{"compound": "hydroxylated m-HfO2(-111) with terminal and bridging OH coverages of 2.3 and 2.3 nm⁻²", "system": "C atom (in C4H12NSi; bonded to 3 H and Si; one of 2 alike) of the adsorbed product of the step O-H* + SiMe2(NMe2)2 → O-SiMe2(NMe2)* + HNMe2, θ = 0.76 nm⁻²", "method": "r2SCAN ΔSCF on r2SCAN+rVV10 geometries", "remark": "its lab check passed, but had no case like this; the product may have lower forms", "C 1s core-electron binding energy (CEBE) from the adsorbate-free substrate's vacuum level on a scale anchored to one measured line [eV]": 289.35}